First-principles data

formula; symmetry; functional; result
AuCl2; P-1; r2SCAN+rVV10; "elastic constant C45 1.6 GPa; elastic constant C46 -1.8 GPa; elastic constant C56 -0.2 GPa"
Ge8SSe7; P-1; r2SCAN+rVV10; "elastic constant C24 0.1 GPa; elastic constant C25 0.2 GPa; elastic constant C26 22.1 GPa; elastic constant C34 0.1 GPa; elastic constant C35 -0.1 GPa; elastic constant C36 1.0 GPa"
GeLa3NiS7; P1; r²SCAN; "elastic constant C45 0.1 GPa; elastic constant C46 5.1 GPa; elastic constant C56 0.3 GPa"
Mg2MnO8Ta2; C2/c; r2SCAN+U; elastic constant C46 0.9 GPa
NbVW2; F-43m; r²SCAN; "elastic constant C11 387 GPa; elastic constant C12 179 GPa; elastic constant C44 51.7 GPa"
BNa3S3; C2/c; r²SCAN; "elastic constant C11 41.8 GPa; elastic constant C12 11.4 GPa; elastic constant C13 12.7 GPa; elastic constant C22 44.5 GPa; elastic constant C23 9.2 GPa; elastic constant C33 55.1 GPa"
AsNi5Sn; P4/mmm; r²SCAN; "elastic constant C11 246 GPa; elastic constant C12 135 GPa; elastic constant C13 153 GPa; elastic constant C33 237 GPa; elastic constant C44 72.2 GPa; elastic constant C66 42.6 GPa"
CeGa; Cmcm; r²SCAN; "elastic constant C44 16.4 GPa; elastic constant C55 51.7 GPa; elastic constant C66 19.3 GPa"
α-Al2B2O7Rb2; -; r²SCAN; "elastic constant C11 74.2 GPa; elastic constant C12 34.6 GPa; elastic constant C13 22.6 GPa; elastic constant C22 59.2 GPa; elastic constant C23 29.2 GPa; elastic constant C33 60.3 GPa"
Ba2PdSe; Cmcm; r2SCAN+rVV10; "elastic constant C11 66.3 GPa; elastic constant C12 14.7 GPa; elastic constant C13 33.6 GPa; elastic constant C22 54.8 GPa; elastic constant C23 19.8 GPa; elastic constant C33 63.2 GPa"
C28H26Si2; P-1; r2SCAN+rVV10; "elastic constant C44 2.8 GPa; elastic constant C55 8.9 GPa; elastic constant C66 6.7 GPa; elastic constant C14 0.6 GPa; elastic constant C15 2.4 GPa; elastic constant C16 4.7 GPa"
YMoN3; P21/m; r²SCAN; "elastic constant C44 83.1 GPa; elastic constant C55 42.3 GPa; elastic constant C66 38.3 GPa; elastic constant C15 16.0 GPa; elastic constant C25 -4.7 GPa; elastic constant C35 -3.9 GPa"